DFT results

Formula & Space group & Functional & K$_0$ [GPa] \\
\hline
SiY & No. 62 & r²SCAN & 93 \\
Ca$_2$CuIn$_3$ & No. 156 & r²SCAN & 46 \\
CrB-type BNi & - & r²SCAN+rVV10 & 284 \\
SiPN3 & P21 & r²SCAN & 147 \\
Ni2BiTe & P-6m2 & r²SCAN+rVV10 & 111 \\
Zn2CoTeO6 & C2/c & r²SCAN+U & 154 \\
In$_4$LiSr & No. 63 & r²SCAN+rVV10 & 39 \\
GaSi$_{31}$Ti$_{16}$ & No. 5 & r²SCAN & 148 \\
C$_2$LaLiO$_6$ & No. 15 & r²SCAN+rVV10 & 102 \\
I$_6$Rb$_4$Sr & No. 167 & r²SCAN & 11 \\
Fe4Pt & I4/m & r²SCAN & 197 \\
Cu$_8$Sn & No. 139 & r²SCAN+rVV10 & 152 \\